r2SCAN+rVV10 predicts that triclinic C10H14CuN2O6Se (P-1) has a nearest neighbours (H–O) of 0.98 Å, a nearest neighbours (H–C) of 1.08 Å, a nearest neighbours (N–C) of 1.33 Å, a nearest neighbours (O–Se) of 1.68 Å and a nearest neighbours (Cu–O) of 1.93 Å.
r2SCAN+rVV10 gives monoclinic Br5LaPm (P2_1/m) a nearest neighbours (Pm–Br) of 2.95 Å and a nearest neighbours (La–Br) of 3.04 Å.
DFT-r2SCAN predicts that ScNb3(PO4)6 (R3) has a nearest neighbours (P–O) of 1.49 Å, a nearest neighbours (Nb–O) of 1.94 Å and a nearest neighbours (Sc–O) of 2.06 Å.
r2SCAN+U+rVV10 gives cubic Cl6CrCs2In (Fm-3m) a nearest neighbours (Cr–Cl) of 2.38 Å, a nearest neighbours (In–Cl) of 2.88 Å and a nearest neighbours (Cs–Cl) of 3.73 Å.
DFT-r2SCAN gives monoclinic Ca2PtSi2 (C2/m) a nearest neighbours (Pt–Si) of 2.45 Å and a nearest neighbours (Ca–Pt) of 2.86 Å.
DFT-r2SCAN predicts that monoclinic Ag5Al (C2/m) has a nearest neighbours (Ag–Ag) of 2.80 Å and a nearest neighbours (Ag–Al) of 2.86 Å.
r2SCAN+rVV10 gives tetragonal Cl12Cs4SbTl (I4_1/amd) a nearest neighbours (Sb–Cl) of 2.40 Å, a nearest neighbours (Tl–Cl) of 2.60 Å and a nearest neighbours (Cs–Cl) of 3.48 Å.
DFT-r2SCAN predicts that monoclinic ordered Rb0.5K0.5F3 (C2/m) has a nearest neighbours (F–F) of 1.82 Å, a nearest neighbours (K–F) of 2.61 Å and a nearest neighbours (Rb–F) of 2.73 Å.
DFT-r2SCAN gives monoclinic C4HfTa5 (C2/m) a nearest neighbours (Ta–C) of 2.18 Å and a nearest neighbours (Hf–C) of 2.25 Å.
DFT-r2SCAN gives orthorhombic Au2GePdSr (Imm2) a nearest neighbours (Pd–Ge) of 2.48 Å, a nearest neighbours (Au–Ge) of 2.52 Å and a nearest neighbours (Sr–Au) of 3.25 Å.
DFT-r2SCAN gives tetragonal Pd12Sn3Zr (P4/mmm) a nearest neighbours (Pd–Pd) of 2.81 Å, a nearest neighbours (Pd–Sn) of 2.81 Å and a nearest neighbours (Zr–Pd) of 2.81 Å.
DFT-r2SCAN predicts that tetragonal OsPdSb2Ti2 (I-42d) has a nearest neighbours (Ti–Os) of 2.63 Å, a nearest neighbours (Os–Sb) of 2.67 Å and a nearest neighbours (Pd–Sb) of 2.67 Å.